DFT results

A C atom (bonded to 2 H, C and Al; one of 3 alike) of intact adsorbed AlEt3 on fluorine-passivated Si(100)-2×1 surface with a single F on every dimer atom (coverage = 0.85/nm2) was studied in HSE06 ΔSCF on r²SCAN+rVV10 geometries (remark: not checked against measurements; at best metastable, as a reacted form is lower), where its binding-energy shift ΔE_B of the C 1s level relative to C with 2 H, C and Al as neighbors in gaseous Et3Al equals -1.10 eV. A C atom (in C2H6Al; bonded to 3 H and Al; one of 2 alike) of the adsorbed product of the step Ge-H* + AlMe3 → Ge-AlMe2* + CH4 on hydrogen-passivated Ge(100)-2×1 surface with a single H on every dimer atom (coverage = 0.78/nm2) was studied in HSE06 ΔSCF on r²SCAN+rVV10 geometries (remark: not checked against measurements; the product may have lower forms), where its C 1s photoelectron binding-energy shift ΔE_b, taking C bonded to 3 H and Al in gaseous (CH3)3Al as zero equals -0.93 eV. Within RPBE ΔSCF on r²SCAN+rVV10 geometries, a C atom (in C4H10AlO; bonded to 3 H and Al) of the adsorbed product of the step AlMe2(OiPr) → AlMe(OiPr)* + Me* on adsorbate-free Cu(111) (coverage = 1.14/nm2) (remark: not checked against measurements; the product may have lower forms; the hole is probably overscreened in this small cell) is found to have a ΔBE (C 1s, adsorbate-free surface WF added) vs. C bonded to 3 H and Al in the gas-phase DMAI monomer, AlMe2(OiPr) of -1.23 eV. Within PBEsol ΔSCF on r²SCAN+rVV10 geometries, a C atom (bonded to H and 2 C; one of 5 alike) of intact adsorbed aniline on bare bixbyite In2O3(111) (coverage 0.56 per nm²) (remark: not checked against measurements) is found to have a C 1s binding energy shift referenced to the C bonded to H and 2 C in gas-phase C6H5NH2, average of 5 such atoms of 0.33 eV. A C atom (bonded to 2 H, N and C; one of 6 alike) of intact adsorbed Ta(NtBu)(NEt2)3 on bare Ir(111) (coverage 0.63 per nm²) was studied in RPBE ΔSCF on r²SCAN+rVV10 geometries (remark: not checked against measurements), where its core-level C 1s binding-energy shift (relative to C bonded to 2 H, N and C in gaseous Ta(NtBu)(NEt2)3, a mean over 6 such atoms, after adding the adsorbate-free surface's work function) equals -0.52 eV. Within HSE06 ΔSCF on r²SCAN+rVV10 geometries, a C atom (bonded to H, O and 2 C) of intact adsorbed AlMe2(OiPr) on clean monoclinic HfO2(-111) slab (coverage = 0.76/nm2) (remark: not checked against measurements) is found to have a C 1s core-level shift with respect to C bound to H, O and 2 C in gas-phase dimethylaluminum isopropoxide of -0.04 eV. A C atom (in a molecule with no bond to the surface; bonded to 3 H and C) of intact adsorbed Si(nPr)(OMe)3 on NH2/NH-terminated β-Si3N4(0001) with 6.0 NH2 nm⁻² and 6.0 NH nm⁻² (coverage = 0.67/nm2) was studied in PBEsol ΔSCF on r²SCAN+rVV10 geometries (remark: not checked against measurements), where its core-level C 1s binding-energy shift (relative to C bonded to 3 H and C in gaseous Si(nPr)(OMe)3) equals -1.11 eV. A C atom (in a molecule with no bond to the surface; bonded to 3 H and N; one of 6 alike) of intact adsorbed SiH(NMe2)3 on amorphous SiO2 with 4.1 OH per nm² (coverage 0.69 per nm²) was studied in PBEsol ΔSCF on r²SCAN+rVV10 geometries (remark: not checked against measurements; one small patch, and a learned potential made the glass; the surface is metastable, as it has a lower form), where its shift in carbon 1s binding energy from that of carbon bonded to 3 H and N in tris(dimethylamino)silane vapour equals -0.11 eV. Within PBEsol ΔSCF on r²SCAN+rVV10 geometries, a C atom (in C4H13N2Si; bonded to 3 H and N; C-N 1.45 Å; one of 2 alike) of the adsorbed product of the step O-H* + SiH(NMe2)3 → O-SiH(NMe2)2* + HNMe2 on chlorinated (0001) surface of α-Al2O3 carrying 5.1 terminal (singly bonded) Cl and 5.1 bridging OH per nm² (coverage = 0.73/nm2) (remark: not checked against measurements; the product may have lower forms) is found to have a shift in carbon 1s binding energy from that of carbon bonded to 3 H and N in tris(dimethylamino)silane vapour of 0.83 eV. Within r²SCAN ΔSCF on r²SCAN+rVV10 geometries, a C atom (bonded to 3 H and C) of intact adsorbed EtOH on bare (11-20) face of 4H-SiC (coverage = 0.93/nm2) (remark: not checked against measurements; at best metastable, as a reacted form is lower) is found to have a carbon 1s core-level binding-energy shift relative to C bonded to 3 H and C in ethanol vapour of 0.20 eV, an initial-state part of the C 1s shift (relative to C bonded to 3 H and C in gaseous EtOH) of 1.52 eV and a final-state (screening) part of the C 1s shift (relative to C bonded to 3 H and C in gaseous EtOH) of -1.32 eV. A C atom (bonded to 2 H and 2 C; one of 2 alike) of gaseous tetrahydrofuran (THF) (isolated molecule) was studied in all-electron r²SCAN ΔSCF on r²SCAN+rVV10 geometries, where its C 1s binding energy shift relative to C bonded to 4 H in gas-phase CH4 equals -0.04 eV. Within r²SCAN ΔSCF on r²SCAN+rVV10 geometries, a C atom (bonded to H, 2 C and Co; one of 2 alike) of intact adsorbed CoCp(CO)2 on bare Al(111) (coverage 0.91 per nm²) (remark: not checked against measurements; partly dissociated, with a bond stretched by over 18%) is found to have a core-level C 1s binding-energy shift (relative to C bonded to H, 2 C and Co in gaseous CoCp(CO)2, after adding the adsorbate-free surface's work function) of -2.58 eV, an initial-state part of the C 1s shift (relative to C bonded to H, 2 C and Co in gaseous CoCp(CO)2, after adding the adsorbate-free surface's work function) of -0.34 eV and a final-state (screening) part of the C 1s shift (relative to C bonded to H, 2 C and Co in gaseous CoCp(CO)2, after adding the adsorbate-free surface's work function) of -2.24 eV. A C atom (in C5HF6O2; bonded to 3 F and C; one of 2 alike) of reacted hexafluoroacetylacetone (enol) (split into C5HF6O2 (on Zn) and H (on O)) on hydroxylated hexagonal (wurtzite) ZnO(10-10) with terminal OH at 3.0, bridging OH at 3.0 and H2O at 3.0 per nm² (coverage = 0.75/nm2) was studied in HSE06 ΔSCF on r²SCAN+rVV10 geometries (remark: not checked against measurements; other products may be lower), where its core-level C 1s binding-energy shift relative to C bonded to 3 F and C in gaseous Hhfac, a mean over 2 such atoms equals -1.54 eV. Within r²SCAN ΔSCF on r²SCAN+rVV10 geometries, a C atom (bonded to H, 2 C and Zr; one of 5 alike) of intact adsorbed ZrCp(NMe2)3 on bare RuAl(110) (coverage 1.00 per nm²) (remark: not checked against measurements; the hole is probably overscreened in this small cell; a charge-transfer final state, so the main line may lie higher) is found to have a core-level C 1s binding-energy shift (relative to C bonded to H, 2 C and Zr in gaseous ZrCp(NMe2)3, after adding the adsorbate-free surface's work function) of -0.12 eV. A C atom (in C6H14N; bonded to H, N and 2 C; one of 2 alike) of the adsorbed product of the step SiH3(NiPr2) → SiH3* + NiPr2* on bare GaAs(110) (coverage 0.74 per nm²) was studied in r²SCAN ΔSCF on r²SCAN+rVV10 geometries (remark: not checked against measurements; the product may have lower forms), where its core-level C 1s binding-energy shift (relative to C bonded to H, N and 2 C in gaseous SiH3(NiPr2)) equals -1.57 eV, its initial-state part of the C 1s shift (relative to C bonded to H, N and 2 C in gaseous SiH3(NiPr2)) equals 0.06 eV and its final-state (screening) part of the C 1s shift (relative to C bonded to H, N and 2 C in gaseous SiH3(NiPr2)) equals -1.63 eV. A C atom (bonded to 3 H and C) of intact adsorbed EtOH on beta-Ga2O3 (010) (clean surface) (coverage = 0.73/nm2) was studied in r²SCAN ΔSCF on r²SCAN+rVV10 geometries (remark: not checked against measurements; the surface is metastable, as it has a lower form), where its carbon 1s core-level binding-energy shift relative to C bonded to 3 H and C in ethanol vapour equals 0.12 eV, its initial-state part of the C 1s shift (relative to C bonded to 3 H and C in gaseous EtOH) equals 1.41 eV and its final-state (screening) part of the C 1s shift (relative to C bonded to 3 H and C in gaseous EtOH) equals -1.29 eV. A C atom (bonded to O and 2 C, and to Pt of the surface) of intact adsorbed acetylacetone (enol) on adsorbate-free Pt(111) (coverage = 0.94/nm2) was studied in PBEsol ΔSCF on r²SCAN+rVV10 geometries (remark: not checked against measurements), where its core-level C 1s binding-energy shift (relative to C bonded to O and 2 C in gaseous Hacac, 1.25, 1.43 and 1.50 Å from its heavy neighbours, after adding the adsorbate-free surface's work function) equals -1.56 eV. A C atom (in C6H18HfN3; bonded to 3 H and N; one of 6 alike) of the adsorbed product of the step N-H* + Hf(NMe2)4 → N-Hf(NMe2)3* + HNMe2 on fully NH-covered TiN(111), with NH on the N sites that continue the bulk lattice (coverage = 1.08/nm2) was studied in r²SCAN ΔSCF on r²SCAN+rVV10 geometries (remark: not checked against measurements; an idealized termination; the product may have lower forms; the hole is probably overscreened in this small cell), where its core-level C 1s binding-energy shift (relative to C bonded to 3 H and N in gaseous Hf(NMe2)4, a mean over 8 such atoms, after adding the adsorbate-free surface's work function) equals -2.61 eV and its final-state (screening) part of the C 1s shift (relative to C bonded to 3 H and N in gaseous Hf(NMe2)4, a mean over 8 such atoms, after adding the adsorbate-free surface's work function) equals -1.51 eV. Within HSE06 ΔSCF on r²SCAN+rVV10 geometries, a C atom (in C6H16N2Zr; bonded to 3 H and C; one of 2 alike) of the adsorbed product of the step O-H* + O-Zr(NEtMe)3* → (O)2Zr(NEtMe)2* + HNEtMe (earlier: Zr(NEtMe)4 binds at O-H and loses NEtMe as HNEtMe) on hydroxylated hexagonal La2O3(0001) with a surface OH concentration of 10.0 × 10¹⁴ cm⁻² (coverage = 0.83/nm2) (remark: not checked against measurements; one of several forms of this termination; the surface is metastable, as it has a lower form; the product may have lower forms; a little less sure, as it converged slowly) is found to have a shift in C 1s core-electron binding energy from that of C bonded to 3 H and C in gas-phase Zr(NEtMe)4 of -1.50 eV. A C atom (bonded to 2 H, N and C) of intact adsorbed (3-aminopropyl)triethoxysilane on bare Mo(110) (coverage 0.65 per nm²) was studied in RPBE ΔSCF on r²SCAN+rVV10 geometries (remark: not checked against measurements), where its core-level C 1s binding-energy shift (relative to C bonded to 2 H, N and C in gaseous APTES, after adding the adsorbate-free surface's work function) equals -0.22 eV. A C atom (bonded to 2 H, N and C; one of 6 alike) of intact adsorbed Ta(NtBu)(NEt2)3 on bare C54-TiSi2(001) (coverage 0.64 per nm²) was studied in r²SCAN ΔSCF on r²SCAN+rVV10 geometries (remark: not checked against measurements; the thin slab distorts; the surface is metastable, as it has a lower form; partly dissociated, with a bond stretched by over 18%; at best metastable, as a reacted form is lower; a bond of the surface opens), where its core-level C 1s binding-energy shift (relative to C bonded to 2 H, N and C in gaseous Ta(NtBu)(NEt2)3, a mean over 6 such atoms, after adding the adsorbate-free surface's work function) equals -1.45 eV, its initial-state part of the C 1s shift (relative to C bonded to 2 H, N and C in gaseous Ta(NtBu)(NEt2)3, a mean over 6 such atoms, after adding the adsorbate-free surface's work function) equals 0.40 eV and its final-state (screening) part of the C 1s shift (relative to C bonded to 2 H, N and C in gaseous Ta(NtBu)(NEt2)3, a mean over 6 such atoms, after adding the adsorbate-free surface's work function) equals -1.85 eV. A C atom (bonded to 3 H and C; one of 3 alike) of intact adsorbed tBuNH2 on bare NiSi (010) substrate (Pnma axes, b < a, c) (coverage = 0.89/nm2) was studied in RPBE ΔSCF on r²SCAN+rVV10 geometries (remark: not checked against measurements; the thin slab distorts; the surface is metastable, as it has a lower form), where its core-level C 1s binding-energy shift (relative to C bonded to 3 H and C in gaseous tBuNH2, after adding the adsorbate-free surface's work function) equals -0.66 eV. Within RPBE ΔSCF on r²SCAN+rVV10 geometries, a C atom (in C3H7Si; bonded to 2 H and Si, and to 3 Ti of the surface; one of 2 alike) of reacted SiMe3Cl (split into C3H7Si (on Ti), 2 × H (on Ti) and Cl (on Ti)) on adsorbate-free Ti(0001) (coverage = 0.84/nm2) (remark: not checked against measurements; other products may be lower) is found to have a BE(C 1s) + Φ(adsorbate-free surface) − BE(C 1s, C bonded to 3 H and Si in SiMe3Cl gas) of -2.19 eV. Within HSE06 ΔSCF on r²SCAN+rVV10 geometries, a C atom (bonded to 3 H and N; one of 2 alike) of intact adsorbed (3-dimethylaminopropyl)dimethylindium on a-InGaZnO4 (6.9 OH/nm²) (coverage = 0.86/nm2) (remark: not checked against measurements; one small patch, and a learned potential made the glass; the surface is metastable, as it has a lower form; partly dissociated, with a bond stretched by over 18%; a bond of the surface opens) is found to have a core-level C 1s binding-energy shift (relative to C bonded to 3 H and N in gaseous InMe2(dmp)) of -1.17 eV. A C atom (bonded to O and 2 C, and to Co of the surface; one of 2 alike) of intact adsorbed acetylacetone (enol) on adsorbate-free Co(0001) (coverage = 1.19/nm2) was studied in PBEsol ΔSCF on r²SCAN+rVV10 geometries (remark: not checked against measurements), where its core-level C 1s binding-energy shift (relative to C bonded to O and 2 C in gaseous Hacac, C-O 1.25 Å, C-C 1.43 to 1.50 Å, after adding the adsorbate-free surface's work function) equals -2.19 eV. A C atom (in C2H5; bonded to 3 H and C) of reacted ZnEt2 (split into C2H5Zn (on Ge and O) and C2H5 (on Si)) on Si0.5Ge0.5(100) surface with OH bound to the Si atom and H to the Ge atom of each dimer, on alternating sides of the row (coverage = 0.82/nm2) was studied in PBEsol ΔSCF on r²SCAN+rVV10 geometries (remark: not checked against measurements; one random arrangement of the alloy; other products may be lower), where its C 1s CLS referenced to C bonded to 3 H and C in the free ZnEt2 molecule equals -1.39 eV. A C atom (bonded to H, 2 C and Co, and to Rh of the surface) of intact adsorbed CoCp2 on adsorbate-free Rh(111) (coverage = 1.01/nm2) was studied in PBEsol ΔSCF on r²SCAN+rVV10 geometries (remark: not checked against measurements; partly dissociated, with a bond stretched by over 18%; includes a rearrangement of the slab), where its C 1s BE shift from C with 4 bonded H neighbors in CH4 vapor (WF of the adsorbate-free surface added) equals -1.07 eV. Within r²SCAN ΔSCF on r²SCAN+rVV10 geometries, a C atom (in C6H18N3Ti; bonded to 3 H and N; C-N 1.46 Å) of the adsorbed product of the step Ti(NMe2)4 → Ti(NMe2)3* + NMe2* on bare AlN(10-10) (coverage 1.08 per nm²) (remark: not checked against measurements; the product may have lower forms) is found to have a carbon 1s core-level binding-energy shift relative to C bonded to 3 H and N in gaseous Ti[N(CH3)2]4, mean of 8 atoms of this kind of -0.56 eV, an initial-state part of the C 1s shift (relative to C bonded to 3 H and N in gaseous Ti(NMe2)4, a mean over 8 such atoms) of 0.61 eV and a final-state (screening) part of the C 1s shift (relative to C bonded to 3 H and N in gaseous Ti(NMe2)4, a mean over 8 such atoms) of -1.17 eV. A C atom (bonded to 4 Si at 1.94 to 1.96 Å; 1.2 Å from the defect's centre; 0.6 Å into the 4H-SiC from the interface at the C face (000-1) of 4H-SiC) at an O vacancy (charge 0; 0.6 Å into the amorphous SiO2 from the interface at the C face (000-1) of 4H-SiC) in a stack of 4H-SiC substrate with its polar faces covered by nitrided SiO2 was studied in HSE06 ΔSCF (remark: atoms' shifts narrowly missed their lab check; one small model of the interface; a lower structure may be missing), where its defect-induced shift in the C 1s binding energy of the same atom equals -1.27 eV. A C atom (bonded to 3 H and O) of intact adsorbed MeOH on a-Ta2O5 (4.7 OH/nm²) (coverage = 0.79/nm2) was studied in PBEsol ΔSCF on r²SCAN+rVV10 geometries (remark: not checked against measurements; one small patch, and a learned potential made the glass; the surface is metastable, as it has a lower form), where its C 1s XPS chemical shift from C bound to 3 H and one O in gaseous methanol equals -0.98 eV. Within RPBE ΔSCF on r²SCAN+rVV10 geometries, a C atom (in C9H24NO3Si, which has no bond to the surface; bonded to 2 H, O and C; 3.9 Å above the adsorbate-free surface's top heavy atom) of reacted (3-aminopropyl)triethoxysilane (turned into C9H24NO3Si (with H from the slab, with no bond to the surface)) on Ru(0001) surface with a monolayer of hydrogen adsorbed at fcc hollow sites (coverage = 0.63/nm2) (remark: not checked against measurements; other products may be lower; the hole is probably overscreened in this small cell) is found to have a core-level C 1s binding-energy shift (relative to C bonded to 2 H, O and C in gaseous APTES, after adding the adsorbate-free surface's work function) of -0.23 eV. Within r²SCAN ΔSCF on r²SCAN+rVV10 geometries, a C atom (bonded to O and Mo; one of 2 alike) of intact adsorbed Mo(CO)6 on adsorbate-free Ta(110) (coverage = 0.81/nm2) (remark: not checked against measurements) is found to have a C 1s core-level shift (work function of the adsorbate-free surface added) with respect to C bound to O and Mo in gaseous molybdenum hexacarbonyl of -2.72 eV, an initial-state part of the C 1s shift (relative to C bonded to O and Mo in gaseous hexacarbonylmolybdenum, after adding the adsorbate-free surface's work function) of -0.20 eV and a final-state (screening) part of the C 1s shift (relative to C bonded to O and Mo in gaseous hexacarbonylmolybdenum, after adding the adsorbate-free surface's work function) of -2.52 eV.